Calculated properties

Task: estimate the r2SCAN+D4 result for CdAsS₂Br (space group #12).
Answer: minimum optical phonon frequency ω_min at the Γ point (imaginary modes negative) -28.33 cm⁻¹

Q: What does PET-OMAD-S (machine-learned potential) give for TaP (space group #62)?
A: The minimum optical phonon frequency ω_min at the Γ point (imaginary modes negative) is 100.4 cm⁻¹.

Task: estimate the r2SCAN result for La2Fe2Al2C (space group C2/m) (+1.6% biaxial strain in the (001) plane).
Answer: minimum optical phonon frequency ω_min at the Γ point (imaginary modes negative) 97.61 cm⁻¹

Q: What does PBEsol give for SnAg₂MgTe₄ (space group #82) (+1.2% uniaxial strain along [100])?
A: The minimum optical phonon frequency ω_min at the Γ point (imaginary modes negative) is 27.77 cm⁻¹.

Task: estimate the PBEsol result for Hf₃MgC (space group #221).
Answer: minimum optical phonon frequency ω_min at the Γ point (imaginary modes negative) 129.2 cm⁻¹, electron-phonon interaction constant lambda 0.323 and mean free path of electrons at room temperature 5.780 nm

Task: estimate the PBEsol result for GaIn₃N₂SbP (space group #8).
Answer: minimum optical phonon frequency ω_min at the Γ point (imaginary modes negative) 42.41 cm⁻¹

Task: estimate the SG4 result for rock-salt YN (+2.4% shear strain between [001] and [110]).
Answer: minimum optical phonon frequency ω_min at the Γ point (imaginary modes negative) 185.2 cm⁻¹

Q: What does PBEsol give for AgYS₂ (space group #19)?
A: The minimum optical phonon frequency ω_min at the Γ point (imaginary modes negative) is 35.84 cm⁻¹, the average ε∞ is 8.089 and the static refractive index n(0) averaged over directions is 2.844.